Simulation summary

[r2SCAN] amorphous In-Zn mixed oxide with a molar In-to-Zn ratio of 1:3, O atom (bonded to 4 Zn; 3.24 Å from the defect) at an O vacancy with one H 2.4 Å away (charge -1; as H on metal; the missing O was bonded to 1 In and 3 Zn; the metals nearest to the vacant site are In at 1.7 Å, Zn at 1.8 Å, Zn at 2.0 Å, Zn at 2.3 Å and In at 3.3 Å) (remark: not checked against measurements; a learned potential made the glass; it may ionize in a larger cell; metals trap two of the electrons, and in HSE06 such forms are almost never as stable as charge +1; without the cell's charged background, about 0.2 eV higher per unit of positive charge; with the core hole its sign may differ): initial-state oxygen 1s core-electron binding energy minus its mean value in the film without defects = 0.08 eV, initial-state O 1s core-level shift (CLS) from the same atom's binding energy in the pristine structure = 0.09 eV
[ωB97M-V//ωB97X-D3(BJ)] the gas-phase protolysis B(CH3)3 + PH3 → CH3B(CH3)PH2 + CH4: κ_Eck at 100 °C for the highest-lying TS = 2.1, κ_Eck at 200 °C for the highest-lying TS = 1.5, κ_Eck at 300 °C for the highest-lying TS = 1.3, κ_Eck at 400 °C for the highest-lying TS = 1.2
[B2GP-PLYP-D3(BJ)//ωB97X-D3(BJ)] gas-phase dissociation LaH(NMe2)2 → LaH(NMe2) + NMe2 (remark: not checked against measurements): bond dissociation energy at 0 K = 3.61 eV
[r2SCAN molecular dynamics] single-layer WS2 nanosheet, one impact of a neutral 15 eV Ar atom, incident perpendicular to a 0 K slab, targeted 0.1 Å from the middle of the widest opening between the top atoms, undeflected path passing 1.73 Å from one top S atom and 1.87 Å from another, depths positive below and negative above the uppermost host atom (remark: one trajectory, not a mean): kinetic energy of the projectile at t = 1.3 fs = 15.02 eV, kinetic energy of the projectile at t = 8.9 fs = 14.86 eV, kinetic energy of the projectile at t = 16.7 fs = 13.85 eV, kinetic energy of the projectile at t = 25 fs = 10.25 eV, kinetic energy of the projectile at t = 33.3 fs = 4.85 eV, kinetic energy of the projectile at t = 39.1 fs = 2.02 eV
[HSE06 on r2SCAN geometries] amorphous InGaZnO_x (In/Ga/Zn molar ratio 1/1/2), Ga atom (bonded to 4 O at 1.80 to 1.96 Å), quenched, defect-free, sample ID 7 (remark: such values missed their lab check; a learned potential made the glass): ⁷¹Ga NMR quadrupolar coupling parameter C_Q = 23.0 MHz
[r2SCAN+rVV10//rev-vdW-DF2] the reaction SiH2Cl2* → SiHCl2* + H* on Si-terminated IrSi(011) (axes b < a < c) precovered with 5.1 F per nm², 1.57 nm² cell (remark: not checked against measurements; it may split as it lands): reaction energy E_rxn, non-interacting separate adsorbates = -1.64 eV
[PBEsol ΔSCF on r2SCAN+rVV10 geometries] fluorinated w-ZnO(10-10), 11.9 F nm⁻², C atom (in C2H6In; bonded to 3 H and In; C-In 2.15 Å) of reacted InMe3 (split into C2H6In (on F and O) and CH3 (on Zn)), adsorbate coverage of 0.75 per nm² (remark: not checked against measurements; the surface is metastable, as it has a lower form; other products may be lower): C 1s BE shift relative to C coordinated to 3 H and one In in trimethylindium (TMI) vapor = 0.58 eV
[PBEsol ΔSCF on r2SCAN+rVV10 geometries] hydroxylated anatase TiO2(001), with 4.7 terminal OH per nm², surface O atom (bonded to O and 2 Ti; 1.5 Å below the adsorbate-free surface's top heavy atom) beside reacted XeF2 (split into Xe (with no bond to the surface) and 2 × F (on Ti)), coverage 0.78 per nm² (remark: its lab check passed, but had no case like this; the real surface's full reconstruction is left out; other products may be lower): O 1s BE (vs. E_vac of the adsorbate-free surface, one-point calibration to experiment) = 537.98 eV, ΔBE(O 1s) vs. the substrate peak = 2.30 eV
[r2SCAN] Te-doped AlN (P63mc, 2.78% of N sites substituted, 1.3×10²¹ cm⁻³), periodic array of neutral dopants, at the undoped r2SCAN lattice, a competing form, site symmetry 3m (remark: not checked against measurements): energy relative to the preferred form with site symmetry m = 0.49 eV, mean NN distance d_NN of Te = 2.417 angstrom, shortest nearest-neighbour bond length at the tellurium atom = 2.402 angstrom, largest distance from Te to a nearest neighbor = 2.464 angstrom, off-centre displacement of tellurium = 0.09 angstrom, magnetic moment per impurity atom = 1 μ_B
[PBE0-D3(BJ)] gas-phase reaction TiCpCl3 → TiCl3 + Cp (remark: not checked against measurements): entropy of reaction, ΔS_rxn (T = 298 K, P = 1 bar) = 197 J/(mol K)
[rev-vdW-DF2] adsorbate-free Si(001)-(2x1), band of the C-Si stretch of SiH3 bonded to C (mixed with the skeletal bend at C bonded to four Si; one mode per cell) at the reacting site after the step SiH4(g) → SiH3* + H* (at the two atoms of one dimer (bare Si and bare C)), supercell cross-section 2.4 nm² (remark: not checked against measurements; another conformer than in r2SCAN+rVV10; the product may have lower forms): IR intensity per cell from the dynamic dipole normal to the surface = 0.8 km/mol
[LDA on PBEsol geometries] orthorhombic titanium monosilicide (TiSi) (#62), Ti randomly substituted for Si, 24% Si-site defects, equivalent to 12.0 in every 100 lattice sites, spins initialized ferromagnetically (remark: the lattice partly rebuilt itself on relaxing; a cell changed shape, which a film might not allow; relaxed without spin): density of states at the Fermi level = 0.82 states/(eV atom)
[r2SCAN on HSE06 geometries] rutile SnO2 (P42/mnm), Al on Sn's site next to In on Sn's site, charge -1, spin 1/2, about Cs symmetry, nucleus: Sn with 6 O at 2.06 to 2.10 Å, 3.56 Å from the atom with the most spin: Voronoi atomic spin population ρ = -0.001 electrons
[optB88-vdW//rev-vdW-DF2] reaction SiN(CH3)2* → N(CH3)2* + Si* on Ru/Si-terminated CsCl-type RuSi(110) precovered with 14.4 Si per nm², cell cross-section 0.97 nm^2 (remark: the same calculation in rev-vdW-DF2 missed its lab check on clean surfaces' barriers; the surface itself rearranges): activation barrier relative to the adsorbed reactant = 1.03 eV, coverage-induced shift of the transition-state energy from its clean-surface value, both relative to the gas phase = 0.43 eV
[r2SCAN on r2SCAN+rVV10 geometries] clean m-HfO2(001), surface Hf atom (bonded to 5 O, and to O and C of the adsorbate; 0.8 Å below the adsorbate-free surface's top heavy atom) beside intact adsorbed CO2, adsorbate coverage of 0.95 per nm² (remark: the surface is metastable, as it has a lower form): ground-state QTAIM charge of Hf = 2.57 e, final-state partial charge on Hf from Bader analysis, including the charge of the core hole = 2.71 e
[r2SCAN+rVV10] beta-ZrF4 (-111), reaction Zr(OCH3)3* + F* → Zr vacancy + ZrF(OCH3)3(g) at a top Zr atom (originally bonded to 6 F), 1.80 nm^2 surface supercell (remark: not checked against measurements; a state may be metastable): energy cost of releasing the etch product from the surface into the gas phase = 3.31 eV